First-principles data

compound  symmetry  case  functional  phosphorus–oxygen bond distance in the defect center [Å]
monoclinic hafnium oxide  -  P dopant on an O site, charge +1, at a 3-fold site of O, C1 symmetry  HSE06 at r²SCAN's lattice  1.763
bixbyite In2O3  Ia-3  P on O's site, charge +1, C1 symmetry  HSE06 at r²SCAN's lattice  1.681